r²SCANh gives Cd8Sn4Ge4AsP15 (P1) an E_f of -0.2 eV atom⁻¹.
DFT (LDA) gives Hf4N5 (I4/m) an E_f of -2.0 eV atom⁻¹.
DFT-r2SCAN gives rock-salt BaTe (Fm-3m) (no spin) an E_f of -2.1 eV atom⁻¹. Measurements on BaTe (Fm-3m) find a formation enthalpy of -269.6 kJ/mol.
HSE06+D3 gives BeSnSb2 (#122) an E_f of 0.0 eV atom⁻¹.
r²SCAN+rVV10 gives Cs2Te3 (#36) an E_f of -0.9 eV atom⁻¹.
HSEsol predicts that Rb8Na15AgSb8Se32 (#82) has an E_f of -0.8 eV atom⁻¹.
r²SCAN+rVV10 predicts that Ba3Hf2O7 (I4/mmm) has an E_f of -3.6 eV atom⁻¹.
DFT-r2SCAN gives CaPdIn5 (P4/mmm) an E_f of -0.5 eV atom⁻¹.
r²SCAN+rVV10 gives Ti3Te4 (#12) an E_f of -0.9 eV atom⁻¹.
DFT-HSE06 gives ordered Hg0.5Cd0.25Zn0.25S (#121) an E_f of -0.6 eV atom⁻¹.
DFT-r2SCAN gives Na2Bi (#71) an E_f of -0.5 eV atom⁻¹.
r²SCAN+rVV10 predicts that Ti5In2Al (#140) has an E_f of -0.3 eV atom⁻¹.